Calculated properties

r²SCAN predicts that hexagonal O₄PSc (P6₃mc) has a me* in the ab plane of 5.5 m0 and an electron effective mass along the c axis of 2.9 m0.
r²SCAN gives WMoPt2 (Pmm2) an enthalpy of formation of -0.3 eV/atom.
r²SCAN predicts that rhombohedral palladium titanium sulfide PdTi₃S₆ (R-3) has a bare Drude plasma energy of 1.84 eV, a minimum Drude plasma frequency over polarization directions of 1.60 eV, a lowest plasmon excitation energy of 20.72 eV, a percentage of solar radiation absorbed by an opaque slab of 58 %, a luminous transmittance T_lum for a 10 nm thin film of 40 % and a spectral width of the indefinite-permittivity range of 0.00 eV.
r²SCAN gives Co2Ni9Pd (P4/mmm) a plasma frequency of 6.09 eV, a Fermi velocity vF (rms) of 3.81 ×10⁵ m/s, an interconnect figure of merit ρλ of 7.23 ×10⁻¹⁶ Ω m², a lowest plasma frequency ωp of 6.07 eV, a plasma frequency along the direction where it is highest of 6.10 eV and an electrical resistivity times electron mean free path (ρ·λ) for transport along the best axis of 7.10 ×10⁻¹⁶ Ω m².
r²SCAN+rVV10 gives monoclinic K₂SSe₂Zr (C2/c) an energy offset between the first and second valence bands of 0.20 eV.
r²SCAN gives Sc5Ga (Cmmm) (remark: metallic, and in good metals electrons carry most of the heat) a Pugh ratio (K/G) of 1.53, a longitudinal speed of sound of 5.70 km/s, a transverse speed of sound of 3.37 km/s, an average acoustic velocity of 3.73 km/s, a TD of 394 K and a minimum phonon thermal conductivity of 0.87 W/(m·K).
r²SCAN predicts that orthorhombic La-Mg-Ni-Zn compound LaMgNiZn₂ (Imm2) has a real part of the dielectric function at 633 nm of -5.4 and an imaginary relative permittivity (2nk) at 633 nm of 18.
r²SCAN gives CuPt2Se4 (Fd-3m) a distance between the nearest copper and selenium atoms of 2.43 Å and a distance between the nearest platinum and selenium atoms of 2.53 Å.